LAK + Landauer transport run on fcc Cu(111) / δ-Ni2Si(010) junction, layers listed bottom to top, 20:3 commensurate supercell, up to 2.3% strain, close-packed directions misaligned by 1° between successive crystals (remark: the same calculation in r2SCAN missed its lab check on sharp joins of pure metals; an idealized interface; may not be converged) finished: areal resistance = 0.982 fΩ m², mean probability of electron backscattering into the lower Cu for incidence from that side = 61.0 %, mean reflection probability, electrons incident from upper Ni2Si = 24.4 %, conductance per area from the Landauer formula = 0.4353 ×10¹⁵ S/m²
PBEsol + Landauer transport run on Σ83 (735)[11-2] symmetric tilt grain boundary in fluorite NiSi2 (remark: the same calculation in r2SCAN missed its lab check on pure metals' clean boundaries) finished: areal resistance = 2.28 fΩ m², average probability of electron reflection = 57.7 %, conductance per area from the Landauer formula = 0.2535 ×10¹⁵ S/m²
r2SCAN + Landauer transport run on Σ99 (771)[1-10] symmetric tilt grain boundary in rock-salt TiN (remark: this method missed its lab check on pure metals' clean boundaries; a lower structure may exist; may not be converged) finished: areal resistance = 0.496 fΩ m², average probability of electron reflection = 38.6 %, conductance per area from the Landauer formula = 0.7769 ×10¹⁵ S/m²
PBEsol + Landauer transport run on [1-10] Σ3 asymmetric tilt GB of face-centered cubic Al, boundary plane (33-1)/(1 1 13) (remark: the same calculation in r2SCAN missed its lab check; a lower structure may exist) finished: areal resistance = 0.217 fΩ m², mean electron reflectivity seen from the (33-1) grain = 22.5 %, mean electron reflectivity seen from the (1 1 13) grain = 26.6 %, conductance per area from the Landauer formula = 1.130 ×10¹⁵ S/m²
r2SCAN + Landauer transport run on Σ31 (7-32)[11-2] symmetric tilt grain boundary in bcc W (remark: this method missed its lab check; may not be converged) finished: areal resistance = 1.49 fΩ m², average probability of electron reflection = 56.0 %, conductance per area from the Landauer formula = 0.3754 ×10¹⁵ S/m²
r2SCAN + Landauer transport run on the Σ65 (810)[001] symmetric tilt grain boundary in fcc Cu (remark: this method missed its lab check; a lower structure may exist; may depend on the cell's size) finished: areal resistance = 0.0782 fΩ m², average probability of electron reflection = 8.04 %, conductance per area from the Landauer formula = 1.029 ×10¹⁵ S/m²
PBEsol + Landauer transport run on MnP-type NiSi(010) / hcp Ti(0001) junction, layers listed bottom to top, 1:4 commensurate supercell, up to 2.7% strain, close-packed directions misaligned by 13° between successive crystals (remark: the same calculation in r2SCAN missed its lab check on sharp joins of pure metals; an idealized interface; a lower structure may exist) finished: areal resistance = 5.09 fΩ m², mode-averaged reflection probability of electrons injected from the bottom NiSi electrode = 74.6 %, mean electron reflectivity seen from the upper Ti = 79.4 %, conductance per area from the Landauer formula = 0.1513 ×10¹⁵ S/m²
PBEsol + Landauer transport run on the fcc Cu(111) / CrB-type HfAl(001) junction, listed from the bottom up, matched at 19:6 surface cells, strained by up to 1.7%, each crystal's close-packed rows turned from the last one's by 10° (remark: the same calculation in r2SCAN missed its lab check on sharp joins of pure metals; an idealized interface) finished: areal resistance = 2.30 fΩ m², mean probability of electron backscattering into the lower Cu for incidence from that side = 77.1 %, mean reflection probability, electrons incident from upper HfAl = 40.1 %, conductance per area from the Landauer formula = 0.2548 ×10¹⁵ S/m²
r2SCAN + Landauer transport run on Al-terminated θ-CuAl2(110) / MnP-type NiSi(010) junction, layers listed bottom to top, 4:3 commensurate supercell, up to 2.5% strain, close-packed directions misaligned by 13° between successive crystals (remark: this method missed its lab check on sharp joins of pure metals; an idealized interface; may not be converged) finished: areal resistance = 1.72 fΩ m², mode-averaged reflection probability of electrons injected from the bottom CuAl2 electrode = 65.0 %, mean reflection probability, electrons incident from upper NiSi = 42.6 %, conductance per area from the Landauer formula = 0.3123 ×10¹⁵ S/m²
LAK + Landauer transport run on Σ61 (11 1 0)[001] symmetric tilt grain boundary in bcc Ta (remark: the same calculation in r2SCAN missed its lab check) finished: areal resistance = 0.344 fΩ m², average probability of electron reflection = 36.8 %, conductance per area from the Landauer formula = 1.071 ×10¹⁵ S/m²
PBEsol + Landauer transport run on melt-quenched TiN film of about 5 Å thickness between two fcc Cu(111) crystals, lowest-energy of 3 small samples, listed bottom to top, close-packed rows parallel, both leads aligned (remark: the same calculation in r2SCAN missed its lab check on sharp joins of pure metals; a learned potential made the glass; the film has reacted with the leads) finished: areal resistance = 2.23 fΩ m², average probability of electron reflection = 71.3 %, conductance per area from the Landauer formula = 0.3200 ×10¹⁵ S/m²
LAK + Landauer transport run on (305)[010] symmetric tilt GB in C11b-structure MoSi2 (remark: the same calculation in r2SCAN missed its lab check on pure metals' clean boundaries; a lower structure may exist; sensitive to the cell, as the crystal has few channels) finished: areal resistance = 14.0 fΩ m², average probability of electron reflection = 62.4 %, conductance per area from the Landauer formula = 0.04461 ×10¹⁵ S/m²